Computed values

Within DFT-PBE, Ga₄Al₄N₇As (No. 6) (uniaxial strain ε = -0.8% along [100]) is found to have a maximum first-shell N–neighbour separation r_max of 2.030 Å and a mean lateral strain ε_lat of 0.201 %.
Within DFT-PBEsol, GaB3N2P2 (Amm2) is found to have a maximum first-shell N–neighbour separation r_max of 1.903 Å.
Within DFT-PBE, Ti₂Nb₃VN₆ (No. 8) (-1% (001) biaxial strain) is found to have a maximum first-shell N–neighbour separation r_max of 2.273 Å and a lattice strain perpendicular to the (001) planes of 0.727 %.
sinoite (Si₂N₂O) (uniaxial strain ε = +2% along [001]) was studied in DFT-PBEsol, where its maximum first-shell N–neighbour separation r_max equals 1.739 Å and its mean lateral strain ε_lat equals -0.227 %.
ZrTiNbN₃ (No. 44) (+0.8% (001) biaxial strain) was studied in DFT-PBE, where its maximum first-shell N–neighbour separation r_max equals 2.278 Å and its lattice strain perpendicular to the (001) planes equals -0.651 %.
Within DFT-PBEsol, HfZr₃CN₃ (No. 38) (uniaxial strain ε = -1.2% along [001]) is found to have a maximum first-shell N–neighbour separation r_max of 2.317 Å and a mean lateral strain ε_lat of 0.189 %.
Within DFT-PBEsol, ScYAl₂N₄ (No. 10) (-4.5% (010) biaxial strain) is found to have a maximum first-shell N–neighbour separation r_max of 2.262 Å and a lattice strain perpendicular to the (010) planes of 3.016 %.
InGaAl₂N₄ (No. 6) (+1.5% (010) biaxial strain) was studied in DFT-PBEsol, where its maximum first-shell N–neighbour separation r_max equals 2.174 Å and its lattice strain perpendicular to the (010) planes equals -0.959 %.
Ga₃AlN₂AsP (No. 8) (+0.75% (010) biaxial strain) was studied in DFT (LDA), where its maximum first-shell N–neighbour separation r_max equals 2.050 Å and its lattice strain perpendicular to the (010) planes equals -0.617 %.
VWN₂ (No. 44) (-2% (010) biaxial strain) was studied in DFT-PBEsol, where its maximum first-shell N–neighbour separation r_max equals 2.102 Å and its lattice strain perpendicular to the (010) planes equals 0.920 %.
Within DFT-PBE, Zn₂SnGeN₄ (No. 7) (uniaxial strain ε = -0.75% along [001]) is found to have a maximum first-shell N–neighbour separation r_max of 2.124 Å and a mean lateral strain ε_lat of 0.195 %.
Hf₂Nb₂CN₃ (No. 6) (+0.75% (001) biaxial strain) was studied in DFT-r2SCAN, where its maximum first-shell N–neighbour separation r_max equals 2.446 Å and its lattice strain perpendicular to the (001) planes equals -0.536 %.
Si2GeN4 (P1) (+0.5% uniaxial strain along [010]) was studied in DFT-PBEsol, where its maximum first-shell N–neighbour separation r_max equals 1.861 Å and its mean lateral strain ε_lat equals -0.126 %.
Within DFT-PBEsol, SnGe₂N₄ (No. 74) (+1% (001) biaxial strain) is found to have a maximum first-shell N–neighbour separation r_max of 2.139 Å and a lattice strain perpendicular to the (001) planes of -0.835 %.
Within DFT-PBEsol, In₅AlN₆ (No. 8) (uniaxial strain ε = +2.25% along [100]) is found to have a maximum first-shell N–neighbour separation r_max of 2.234 Å and a mean lateral strain ε_lat of -0.685 %.
Within DFT-PBE, ordered Hf₀.₂Ti₀.₈N (No. 71) (at a pressure of 8 GPa) is found to have a maximum first-shell N–neighbour separation r_max of 2.185 Å and a relative volume change of -2.773 %.
LuSc2N3 (Immm) was studied in DFT-PBE, where its maximum first-shell N–neighbour separation r_max equals 2.340 Å.
Within DFT-r2SCAN, HfTiN (No. 31) is found to have a maximum first-shell N–neighbour separation r_max of 2.219 Å.
YSc₂InN₄ (No. 47) (+1% (100) biaxial strain) was studied in DFT-PBEsol, where its maximum first-shell N–neighbour separation r_max equals 2.359 Å and its lattice strain perpendicular to the (100) planes equals -0.493 %.
HfTiN2 (Pmmn) was studied in DFT-PBE, where its maximum first-shell N–neighbour separation r_max equals 2.238 Å.
Within DFT-PBEsol, Y2Sc3N5 (C2/m) (-0.8% uniaxial strain along [100]) is found to have a maximum first-shell N–neighbour separation r_max of 2.399 Å and a mean lateral strain ε_lat of 0.165 %.
Nb7MoN8 (Pmm2) (+2.4% biaxial strain in the (010) plane) was studied in DFT-r2SCAN, where its maximum first-shell N–neighbour separation r_max equals 2.248 Å and its lattice strain perpendicular to the (010) planes equals -1.254 %.
ordered W₀.₅Mo₀.₅N (No. 44) (uniaxial strain ε = +0.5% along [010]) was studied in DFT-PBEsol, where its maximum first-shell N–neighbour separation r_max equals 2.181 Å and its mean lateral strain ε_lat equals -0.140 %.
Sc₅AlN₆ (No. 12) (uniaxial strain ε = +0.5% along [100]) was studied in DFT-PBE, where its maximum first-shell N–neighbour separation r_max equals 2.276 Å and its mean lateral strain ε_lat equals -0.092 %.
orthorhombic ZnGeN₂ (No. 33) was studied in DFT-PBE, where its maximum first-shell N–neighbour separation r_max equals 2.065 Å.
Within DFT-PBEsol, ZrNb₂MoN₄ (No. 10) (uniaxial strain ε = -0.8% along [010]) is found to have a maximum first-shell N–neighbour separation r_max of 2.272 Å and a mean lateral strain ε_lat of 0.223 %.
Y₆ScInN₈ (No. 12) (uniaxial strain ε = +1.2% along [001]) was studied in DFT (LDA), where its maximum first-shell N–neighbour separation r_max equals 2.442 Å and its mean lateral strain ε_lat equals -0.270 %.
Within DFT-PBEsol, Ti₄V₃MoN₄ (No. 25) (+3% (010) biaxial strain) is found to have a maximum first-shell N–neighbour separation r_max of 2.069 Å and a lattice strain perpendicular to the (010) planes of -1.383 %.
Within DFT-r2SCAN, HfTi₆N₇ (No. 12) (uniaxial strain ε = -1.6% along [001]) is found to have a maximum first-shell N–neighbour separation r_max of 2.199 Å and a mean lateral strain ε_lat of 0.416 %.
Within r2SCAN+D3(BJ), AlB₃N₄ (No. 44) is found to have a maximum first-shell N–neighbour separation r_max of 1.564 Å.
Hf₂ZrNbN₄ (No. 65) (uniaxial strain ε = -1.5% along [001]) was studied in DFT-r2SCAN, where its maximum first-shell N–neighbour separation r_max equals 2.268 Å and its mean lateral strain ε_lat equals 0.424 %.
Within DFT (LDA), TaMo₅N₆ (No. 12) (+1% (001) biaxial strain) is found to have a maximum first-shell N–neighbour separation r_max of 2.197 Å and a lattice strain perpendicular to the (001) planes of -0.524 %.